Calculated properties

According to r²SCAN with semicore states, an O atom (bonded to 1 In, 1 Ga and 1 Zn at 1.83 to 2.04 Å) in amorphous InGaZnO4 (cooled at 270 K/ps) (defect-free, quenched sample 3) (remark: such values missed their lab check; a learned potential made the glass) has a NQCC C_Q for ¹⁷O of 6.00 MHz.
At the r²SCAN on r²SCAN+rVV10 geometries level, a C atom (bonded to 3 H and Al) of intact adsorbed AlMeCl2 on (101)-oriented α-cristobalite SiO₂ with a single-silanol surface concentration of 4.9 × 10¹⁴ cm⁻² (adsorption density 0.61 nm⁻²) shows a C Bader charge (ground state) of -0.77 e, a final-state partial charge on C from Bader analysis, including the charge of the core hole of -1.39 e and an adsorbate Bader electron gain in the core-hole state (overstates charge transfer) of 0.06.
According to r²SCAN+rVV10, the reaction O-H* + MoO2Cl2 → O-MoO2Cl* + HCl at a full inhibitor layer of butanethiol (bound by BuSH + OH* → C4H9S* + H2O; 3.3 per nm²) on amorphous HfO₂ with 6.7 OH/nm² (1.19 nm² supercell) (remark: not checked against measurements; one patch of a glass that a learned potential made) has an energy of the adsorbed products relative to the separated reactants of -0.60 eV and a reaction energy to the fully separated products, referenced to the separated reactants of -0.26 eV.